Task: estimate the BEEF-vdW result for a (001)-oriented surface of Au₆Cu₅ (space group Immm) (t_film = 17.8 Å) (remark: doubtful: it includes the strain energy of another functional's geometry).
Answer: surface energy σ 0.91 J/m^2

Task: estimate the DFT (r2SCAN) result for a neutral W-on-Zr antisite in ZrW2O8 (space group Pmn21) (44-atom cell, from the pure elements).
Answer: formation energy 5.90 eV

Q: What does DFT (r2SCAN) give for a (110)-oriented surface of Ta₅Mo (space group P4/mmm) (t_film = 9.2 Å)?
A: The computed band gap is 0.00 eV.

Q: What does DFT (r2SCAN) give for a substitutional In impurity at the Ta site in TaPd₂ (space group Immm) (1/9 substitution)?
A: The density of states within about 0.4 eV of the Fermi energy is 0.543 states/eV per atom.

Q: What does r²SCAN+rVV10 give for a (11-20)-oriented surface of V₂PdAgS₄ (space group P-3m1) (t_film = 7.8 Å)?
A: The total magnetic moment per atom is 0.40 μB per atom.

Task: estimate the hybrid DFT (HSE06) result for Y₃PSbAs (space group C2/m).
Answer: density of states within about 0.4 eV of the Fermi energy 0.094 states/eV per atom and E_mix (ref. Y₃PSb₂ and Y₃PAs₂, both P-3m1) 23.28 meV/atom

Q: What does rMS-RPBEl give for a (100)-oriented surface of Ti₅As₂S (space group Pbam) (t_film = 10.2 Å)?
A: The vacuum work function is 3.49 eV.

Q: What does DFT (r2SCAN) give for Ga substituting for Rh in Sr3RhN3 (space group P63/m) (1 in 4)?
A: The substitution energy E_sub is -1.02 eV.